Computed values

[transition-state theory on r2SCAN+rVV10] methyl-functionalized amorphous SiO2 (model of SiOCH) with 2.8 Si-CH3/nm² and 1.4 OH/nm², reaction O-H* + SiH2(NEt2)2 → O-SiH2(NEt2)* + HNEt2 (SiH2(NEt2)2 = bis(diethylamino)silane), A = 1.45 nm², P = 10 Pa (remark: this method missed its lab check on sticking probabilities; a higher saddle may lie on the way; one patch of a glass that a learned potential made; the slab may have a lower form): common logarithm of the net per-site reaction rate in s⁻¹ at 150 °C, competition from other reactions ignored = 2.2, common logarithm of the net per-site reaction rate in s⁻¹ at 250 °C, competition from other reactions ignored = 1.1, common logarithm of the net per-site reaction rate in s⁻¹ at 350 °C, competition from other reactions ignored = 0.4, common logarithm of the net per-site reaction rate in s⁻¹ at 450 °C, competition from other reactions ignored = -0.2